Simulation summary

[r2SCAN+rVV10] potassium mercury ruthenium chloride (KHg2RuCl8) (P-1): average Bader volume per K atom = 22.1 Å^3, average Bader volume per Hg atom = 20.7 Å^3, average Bader volume per Ru atom = 13.1 Å^3, average Bader volume per Cl atom = 30.0 Å^3